With DFT-HSE06, we obtain for YGaH6 (R-3m, #166) ((0001) in-plane biaxial strain of +1%) a wavenumber of the lowest-lying optical phonon at the Brillouin zone centre (negative if imaginary) of -573.1 1/cm.
With LC-ωPBE, we obtain for Cd3Zn3S2Te4 (Cm, #8) ((001) in-plane biaxial strain of +1.5%) a calculated minimum direct band gap of 5.913 eV.